Simulation summary

the Ti-containing symmetric tilt CSL boundary Σ13 (510)[001] in fcc-Cu (substituting for Cu, 1.02 solute atoms per nm²) was studied in r2SCAN + Landauer transport (remark: this method missed its lab check on pure metals' clean boundaries; what a magnetic solute adds depends strongly on the functional; the functionals differ on the solute's moment; may not be converged), where its specific resistance, ↑ spin channel only equals 0.574 fΩ m² and its specific resistance, ↓ spin channel only equals 0.375 fΩ m².